Within r²SCAN, LuNiAl2 in #63 is found to have an electric field gradient (EFG) V_zz at lutetium nuclei of -17.6 ×10²¹ V/m², an electric field gradient asymmetry η at the lutetium nucleus of 0.78, a Lu NQCC (absolute value) of 1486 MHz, a highest pure quadrupole resonance frequency of lutetium of 298 MHz, an electric field gradient (EFG) V_zz at nickel nuclei of 2.80 ×10²¹ V/m² and an electric field gradient asymmetry η at the nickel nucleus of 0.18.